Relaxed structures from a DFT study of the ligand transfer O* + TiF4 → O-TiF3* + F*, which hands F to a top Al atom (originally bonded to 3 O) on bare α-Al2O3(0001)

They can include metastable forms and reference structures, such as a clean host or a free molecule. Learned potentials proposed many of the starting structures, and made any amorphous part.

A slab (Al56F4O84Ti), relaxed in r2SCAN+rVV10 with the first 35 atoms held:
145
Lattice="12.5758 0 0 -6.2879 10.891 0 0 0 22.5" pbc="T T F"
Al 0.001 0 6
Al 8.085 1.556 6
Al 3.594 3.112 6
Al -0.897 4.668 6
Al 7.187 6.224 6
Al 2.696 7.78 6
Al -1.796 9.335 6
O 11.002 0.59 6.137
O 1.299 1.069 6.137
O 3.871 1.453 6.137
O 6.511 2.146 6.137
O 9.383 2.625 6.137
O -0.621 3.009 6.137
O 2.019 3.702 6.137
O 4.892 4.181 6.137
O 7.464 4.565 6.137
O -2.472 5.258 6.137
O 0.401 5.737 6.137
O 2.972 6.121 6.137
O 5.612 6.814 6.137
O -4.091 7.293 6.137
O -1.519 7.677 6.137
O 1.121 8.369 6.137
O 3.994 8.848 6.137
O 6.565 9.233 6.137
O -3.37 9.925 6.137
O -0.498 10.404 6.137
O 2.074 10.789 6.137
Al 5.391 1.038 7.002
Al 0.899 2.594 7.002
Al 8.984 4.149 7.002
Al 4.492 5.705 7.002
Al 0.001 7.261 7.002
Al -4.491 8.817 7.002
Al 3.594 10.373 7.002
Al 2.697 0.52 7.284
Al 10.78 2.075 7.278
Al 6.287 3.632 7.283
Al 1.8 5.187 7.283
Al -2.695 6.744 7.284
Al 5.39 8.296 7.283
Al 0.899 9.852 7.283
O 4.277 0.06 8.288
O 6.79 0.553 8.279
O 9.592 0.931 8.278
O -0.211 1.618 8.278
O 2.301 2.112 8.285
O 5.1 2.486 8.282
O 7.868 3.175 8.277
O 10.384 3.676 8.278
O 0.613 4.046 8.277
O 3.381 4.731 8.274
O 5.892 5.23 8.274
O 8.7 5.604 8.285
O -1.118 6.292 8.279
O 1.4 6.788 8.282
O 4.204 7.155 8.274
O 6.976 7.841 8.282
O -3.087 8.342 8.288
O -0.289 8.714 8.288
O 2.476 9.399 8.285
O 4.995 9.894 8.277
O -4.771 10.271 8.279
Al 8.075 1.552 9.152
Al 3.596 3.119 9.178
Al -0.896 4.679 9.152
Al 7.18 6.223 9.179
Al 2.701 7.774 9.179
Al -1.795 9.336 9.188
Al -6.278 10.884 9.152
Al 5.379 1.035 9.59
Al 0.923 2.596 9.597
Al 8.97 4.169 9.597
Al 4.492 5.705 9.583
Al 0.004 7.272 9.59
Al -4.482 8.809 9.59
Al 3.584 10.351 9.597
O 11.182 0.488 10.442
O 9.205 2.52 10.442
O -0.623 3.216 10.442
O 8.392 0.128 10.502
O 1.085 0.98 10.503
O 3.87 1.656 10.49
O 6.685 2.029 10.459
O 2.215 3.597 10.451
O 4.71 4.088 10.475
O 7.457 4.787 10.451
O -2.287 5.117 10.503
O 0.213 5.644 10.459
O 2.983 6.325 10.475
O 5.784 6.703 10.475
O 8.311 7.191 10.49
O -1.506 7.878 10.497
O 1.296 8.269 10.49
O 3.805 8.732 10.451
O 6.58 9.442 10.459
O -3.203 9.814 10.497
O -0.678 10.315 10.496
Al 10.78 2.074 11.241
Al 2.677 0.535 11.503
Al 6.292 3.639 11.459
Al 1.803 5.18 11.459
Al -2.698 6.719 11.503
Al 5.382 8.297 11.459
Al 0.922 9.863 11.503
Al 8.078 1.576 11.727
Al -0.877 4.665 11.727
Al 6.276 10.875 11.727
Al 3.573 3.107 11.763
Al 7.203 6.208 11.764
Al 2.702 7.801 11.763
Al -1.796 9.336 11.771
O 7.708 3.105 12.537
O 0.632 4.221 12.537
O 5.137 9.791 12.537
O 6.988 0.471 12.638
O 2.428 2.017 12.636
O 5.111 2.694 12.613
O 3.192 4.636 12.626
O 6.069 5.114 12.626
O 8.718 5.761 12.636
O -1.289 6.161 12.638
O 1.575 6.675 12.612
O 4.217 7.366 12.626
O 6.791 7.747 12.613
O -2.918 8.221 12.639
O -0.269 8.921 12.639
O 2.331 9.337 12.636
O -4.798 10.484 12.638
O -2.2 10.865 12.639
O 9.661 1.189 12.673
O -0.468 1.548 12.674
O -2.003 3.488 12.675
Al 5.396 1.039 12.774
Al 4.492 5.705 12.763
Al -0.001 7.256 12.772
Al -4.494 8.821 12.773
Al 0.915 2.64 13.113
Al 8.936 4.14 13.114
Al 3.626 10.337 13.113
Ti 10.78 2.075 14.148
F 10.381 0.104 14.669
F 0.112 2.715 14.669
F 9.271 3.406 14.67
F 10.78 2.076 15.91

A slab (Al56F4O84Ti), relaxed in r2SCAN+rVV10 with the first 35 atoms held:
145
Lattice="12.5758 0 0 -6.2879 10.891 0 0 0 22.5" pbc="T T F"
Al 0.001 0 6
Al 8.085 1.556 6
Al 3.594 3.112 6
Al -0.897 4.668 6
Al 7.187 6.224 6
Al 2.696 7.78 6
Al -1.796 9.335 6
O 11.002 0.59 6.137
O 1.299 1.069 6.137
O 3.871 1.453 6.137
O 6.511 2.146 6.137
O 9.383 2.625 6.137
O -0.621 3.009 6.137
O 2.019 3.702 6.137
O 4.892 4.181 6.137
O 7.464 4.565 6.137
O -2.472 5.258 6.137
O 0.401 5.737 6.137
O 2.972 6.121 6.137
O 5.612 6.814 6.137
O -4.091 7.293 6.137
O -1.519 7.677 6.137
O 1.121 8.369 6.137
O 3.994 8.848 6.137
O 6.565 9.233 6.137
O -3.37 9.925 6.137
O -0.498 10.404 6.137
O 2.074 10.789 6.137
Al 5.391 1.038 7.002
Al 0.899 2.594 7.002
Al 8.984 4.149 7.002
Al 4.492 5.705 7.002
Al 0.001 7.261 7.002
Al -4.491 8.817 7.002
Al 3.594 10.373 7.002
Al 2.692 0.523 7.282
Al 10.778 2.073 7.285
Al 6.287 3.629 7.285
Al 1.8 5.186 7.283
Al -2.696 6.74 7.276
Al 5.39 8.3 7.288
Al 0.904 9.855 7.278
O 4.269 0.072 8.27
O 6.788 0.563 8.271
O 9.594 0.928 8.27
O -0.215 1.619 8.285
O 2.296 2.119 8.287
O 5.093 2.493 8.283
O 7.863 3.179 8.284
O 10.384 3.673 8.278
O 0.615 4.047 8.28
O 3.376 4.73 8.287
O 5.891 5.219 8.287
O 8.692 5.601 8.286
O -1.109 6.286 8.277
O 1.409 6.78 8.284
O 4.209 7.152 8.287
O 6.976 7.839 8.293
O -3.092 8.339 8.283
O -0.276 8.718 8.262
O 2.487 9.396 8.273
O 4.996 9.895 8.277
O -4.778 10.27 8.285
Al -1.785 9.357 9.13
Al 12.568 -0.001 9.182
Al 8.085 1.547 9.166
Al 3.585 3.114 9.186
Al -0.889 4.662 9.154
Al 7.173 6.21 9.174
Al 2.71 7.788 9.182
Al 5.384 1.055 9.585
Al 0.894 2.588 9.595
Al 8.966 4.118 9.61
Al 4.484 5.702 9.599
Al 0.051 7.264 9.581
Al -4.507 8.836 9.601
Al 3.595 10.37 9.588
O 9.195 2.495 10.438
O -2.305 5.161 10.444
O -1.487 7.919 10.391
O 1.323 8.266 10.449
O -0.689 10.319 10.444
O 8.366 0.094 10.466
O 11.17 0.476 10.483
O 1.111 0.966 10.486
O 3.866 1.657 10.487
O 6.675 2.038 10.459
O -0.627 3.224 10.471
O 2.172 3.596 10.495
O 4.703 4.088 10.495
O 7.5 4.8 10.523
O 0.175 5.65 10.497
O 2.969 6.324 10.493
O 5.798 6.691 10.481
O 8.319 7.162 10.482
O 3.819 8.75 10.482
O 6.563 9.443 10.467
O -3.187 9.797 10.482
Al -2.624 6.789 11.131
Al 2.678 0.507 11.495
Al 10.748 2.085 11.477
Al 6.302 3.621 11.499
Al 1.76 5.204 11.503
Al 5.407 8.291 11.479
Al 0.9 9.842 11.452
Al 8.071 1.556 11.734
Al -0.951 4.646 11.741
Al -1.779 9.362 11.697
Al 3.577 3.113 11.769
Al 7.201 6.199 11.784
Al 2.681 7.773 11.766
Al 6.288 10.883 11.766
O -0.287 8.889 12.523
O 6.946 0.435 12.595
O 9.586 1.14 12.622
O -0.412 1.531 12.617
O 2.447 2.005 12.633
O 5.095 2.688 12.633
O 7.679 3.072 12.569
O 10.479 3.59 12.574
O 0.563 4.272 12.645
O 3.171 4.642 12.638
O 6.073 5.116 12.648
O -1.379 6.258 12.609
O 1.521 6.692 12.637
O 4.216 7.353 12.622
O 6.838 7.745 12.588
O -2.944 8.15 12.555
O 2.291 9.302 12.626
O 5.169 9.775 12.637
O -4.767 10.443 12.633
O -2.2 10.833 12.635
Al 5.382 1.032 12.802
Al 0.874 2.61 12.797
Al 4.487 5.694 12.792
Al 3.591 10.372 12.784
O 8.732 5.715 13.013
Al 0.016 7.323 13.126
Al -4.529 8.833 13.119
Al 8.962 3.862 13.377
Ti -2.709 6.779 14.001
F -0.816 7.395 14.668
F -4.011 8.204 14.692
F 8.98 3.646 15.014
F -2.795 6.085 15.599

A slab (Al56F4O84Ti), relaxed in r2SCAN+rVV10 with the first 35 atoms held:
145
Lattice="12.5758 0 0 -6.2879 10.891 0 0 0 22.5" pbc="T T F"
Al 0.001 0 6
Al 8.085 1.556 6
Al 3.594 3.112 6
Al -0.897 4.668 6
Al 7.187 6.224 6
Al 2.696 7.78 6
Al -1.796 9.335 6
O 11.002 0.59 6.137
O 1.299 1.069 6.137
O 3.871 1.453 6.137
O 6.511 2.146 6.137
O 9.383 2.625 6.137
O -0.621 3.009 6.137
O 2.019 3.702 6.137
O 4.892 4.181 6.137
O 7.464 4.565 6.137
O -2.472 5.258 6.137
O 0.401 5.737 6.137
O 2.972 6.121 6.137
O 5.612 6.814 6.137
O -4.091 7.293 6.137
O -1.519 7.677 6.137
O 1.121 8.369 6.137
O 3.994 8.848 6.137
O 6.565 9.233 6.137
O -3.37 9.925 6.137
O -0.498 10.404 6.137
O 2.074 10.789 6.137
Al 5.391 1.038 7.002
Al 0.899 2.594 7.002
Al 8.984 4.149 7.002
Al 4.492 5.705 7.002
Al 0.001 7.261 7.002
Al -4.491 8.817 7.002
Al 3.594 10.373 7.002
Al 2.692 0.523 7.282
Al 10.778 2.073 7.285
Al 6.287 3.629 7.285
Al 1.8 5.186 7.283
Al -2.696 6.74 7.276
Al 5.39 8.3 7.288
Al 0.904 9.856 7.278
O 4.269 0.072 8.27
O 6.788 0.563 8.271
O 9.594 0.928 8.27
O -0.215 1.619 8.285
O 2.296 2.119 8.286
O 5.093 2.493 8.283
O 7.863 3.179 8.284
O 10.384 3.673 8.278
O 0.615 4.047 8.28
O 3.376 4.73 8.288
O 5.891 5.219 8.287
O 8.692 5.601 8.286
O -1.109 6.286 8.277
O 1.409 6.78 8.284
O 4.209 7.152 8.287
O 6.976 7.839 8.293
O -3.092 8.339 8.283
O -0.276 8.718 8.262
O 2.488 9.396 8.273
O 4.997 9.895 8.277
O -4.778 10.27 8.285
Al -1.785 9.357 9.13
Al 12.568 -0.001 9.182
Al 8.085 1.547 9.166
Al 3.585 3.115 9.186
Al -0.889 4.662 9.154
Al 7.173 6.21 9.174
Al 2.71 7.789 9.182
Al 5.384 1.055 9.585
Al 0.894 2.588 9.595
Al 8.966 4.118 9.61
Al 4.484 5.702 9.599
Al 0.051 7.264 9.581
Al -4.507 8.836 9.601
Al 3.596 10.37 9.589
O 9.195 2.495 10.438
O -2.305 5.161 10.445
O -1.487 7.918 10.391
O 1.323 8.266 10.449
O -0.689 10.319 10.444
O 8.366 0.093 10.466
O 11.17 0.476 10.483
O 1.111 0.967 10.486
O 3.866 1.658 10.487
O 6.676 2.038 10.459
O -0.627 3.224 10.471
O 2.172 3.596 10.495
O 4.704 4.088 10.495
O 7.5 4.8 10.523
O 0.175 5.65 10.497
O 2.969 6.324 10.493
O 5.798 6.691 10.482
O 8.318 7.162 10.482
O 3.819 8.75 10.482
O 6.563 9.444 10.467
O -3.187 9.797 10.482
Al -2.625 6.789 11.131
Al 2.678 0.507 11.495
Al 10.749 2.085 11.477
Al 6.302 3.621 11.499
Al 1.76 5.204 11.503
Al 5.407 8.291 11.48
Al 0.9 9.842 11.452
Al 8.072 1.556 11.734
Al -0.951 4.646 11.741
Al -1.779 9.362 11.697
Al 3.577 3.113 11.769
Al 7.201 6.199 11.785
Al 2.681 7.773 11.766
Al 6.288 10.883 11.765
O -0.287 8.889 12.523
O 6.946 0.435 12.595
O 9.587 1.14 12.622
O -0.412 1.531 12.617
O 2.447 2.005 12.633
O 5.095 2.688 12.633
O 7.679 3.072 12.569
O 10.48 3.59 12.574
O 0.563 4.272 12.644
O 3.171 4.642 12.638
O 6.073 5.116 12.648
O -1.379 6.258 12.61
O 1.521 6.692 12.637
O 4.216 7.353 12.622
O 6.838 7.745 12.588
O -2.944 8.15 12.555
O 2.291 9.302 12.627
O 5.169 9.775 12.637
O -4.767 10.443 12.633
O -2.199 10.833 12.634
Al 5.383 1.032 12.802
Al 0.874 2.61 12.797
Al 4.488 5.694 12.792
Al 3.591 10.373 12.784
O 8.733 5.716 13.01
Al 0.016 7.323 13.126
Al -4.53 8.833 13.119
Al 8.962 3.863 13.376
Ti -2.708 6.78 14
F -0.816 7.395 14.668
F -4.011 8.205 14.693
F 8.982 3.649 15.013
F -2.796 6.087 15.599

A slab (Al56F4O84Ti), relaxed in r2SCAN+rVV10 with the first 35 atoms held:
145
Lattice="12.5758 0 0 -6.2879 10.891 0 0 0 22.5" pbc="T T F"
Al 0.001 0 6
Al 8.085 1.556 6
Al 3.594 3.112 6
Al -0.897 4.668 6
Al 7.187 6.224 6
Al 2.696 7.78 6
Al -1.796 9.335 6
O 11.002 0.59 6.137
O 1.299 1.069 6.137
O 3.871 1.453 6.137
O 6.511 2.146 6.137
O 9.383 2.625 6.137
O -0.621 3.009 6.137
O 2.019 3.702 6.137
O 4.892 4.181 6.137
O 7.464 4.565 6.137
O -2.472 5.258 6.137
O 0.401 5.737 6.137
O 2.972 6.121 6.137
O 5.612 6.814 6.137
O -4.091 7.293 6.137
O -1.519 7.677 6.137
O 1.121 8.369 6.137
O 3.994 8.848 6.137
O 6.565 9.233 6.137
O -3.37 9.925 6.137
O -0.498 10.404 6.137
O 2.074 10.789 6.137
Al 5.391 1.038 7.002
Al 0.899 2.594 7.002
Al 8.984 4.149 7.002
Al 4.492 5.705 7.002
Al 0.001 7.261 7.002
Al -4.491 8.817 7.002
Al 3.594 10.373 7.002
Al 2.692 0.523 7.282
Al 10.778 2.073 7.285
Al 6.287 3.629 7.285
Al 1.8 5.186 7.283
Al -2.696 6.74 7.276
Al 5.39 8.3 7.288
Al 0.904 9.856 7.278
O 4.269 0.072 8.27
O 6.788 0.563 8.271
O 9.594 0.928 8.27
O -0.215 1.619 8.285
O 2.296 2.119 8.286
O 5.093 2.493 8.283
O 7.863 3.179 8.284
O 10.384 3.673 8.278
O 0.615 4.047 8.28
O 3.376 4.73 8.287
O 5.891 5.219 8.287
O 8.692 5.601 8.286
O -1.109 6.286 8.277
O 1.409 6.78 8.284
O 4.209 7.152 8.287
O 6.976 7.839 8.293
O -3.092 8.339 8.283
O -0.276 8.718 8.262
O 2.488 9.396 8.273
O 4.997 9.895 8.277
O -4.778 10.27 8.285
Al -1.785 9.357 9.13
Al 12.568 -0.001 9.182
Al 8.085 1.547 9.166
Al 3.585 3.114 9.186
Al -0.889 4.662 9.154
Al 7.173 6.21 9.174
Al 2.71 7.789 9.182
Al 5.384 1.055 9.585
Al 0.894 2.588 9.595
Al 8.966 4.118 9.61
Al 4.484 5.702 9.599
Al 0.051 7.264 9.581
Al -4.507 8.836 9.601
Al 3.595 10.37 9.589
O 9.195 2.495 10.438
O -2.305 5.161 10.444
O -1.487 7.919 10.391
O 1.323 8.266 10.449
O -0.689 10.319 10.444
O 8.365 0.094 10.466
O 11.17 0.476 10.483
O 1.111 0.966 10.486
O 3.866 1.657 10.487
O 6.675 2.038 10.459
O -0.627 3.224 10.471
O 2.172 3.596 10.495
O 4.704 4.088 10.495
O 7.5 4.8 10.524
O 0.175 5.65 10.497
O 2.969 6.324 10.493
O 5.798 6.691 10.482
O 8.319 7.162 10.482
O 3.819 8.75 10.482
O 6.563 9.443 10.467
O -3.187 9.797 10.482
Al -2.624 6.789 11.131
Al 2.678 0.507 11.495
Al 10.748 2.085 11.477
Al 6.302 3.621 11.499
Al 1.76 5.204 11.503
Al 5.407 8.291 11.48
Al 0.9 9.842 11.452
Al 8.071 1.556 11.734
Al -0.951 4.646 11.741
Al -1.779 9.362 11.697
Al 3.577 3.113 11.769
Al 7.201 6.199 11.785
Al 2.681 7.773 11.766
Al 6.288 10.883 11.766
O -0.287 8.889 12.523
O 6.946 0.435 12.595
O 9.587 1.14 12.622
O -0.412 1.531 12.617
O 2.447 2.005 12.633
O 5.095 2.688 12.633
O 7.679 3.072 12.569
O 10.479 3.59 12.574
O 0.563 4.272 12.644
O 3.171 4.642 12.638
O 6.073 5.116 12.648
O -1.379 6.258 12.609
O 1.521 6.692 12.637
O 4.216 7.353 12.622
O 6.838 7.745 12.588
O -2.944 8.15 12.555
O 2.291 9.302 12.627
O 5.169 9.775 12.637
O -4.767 10.443 12.633
O -2.2 10.833 12.635
Al 5.382 1.032 12.802
Al 0.874 2.61 12.797
Al 4.487 5.694 12.792
Al 3.591 10.373 12.784
O 8.733 5.715 13.012
Al 0.016 7.323 13.126
Al -4.529 8.833 13.119
Al 8.962 3.862 13.377
Ti -2.709 6.779 14.001
F -0.816 7.394 14.668
F -4.011 8.204 14.692
F 8.982 3.646 15.013
F -2.795 6.086 15.599
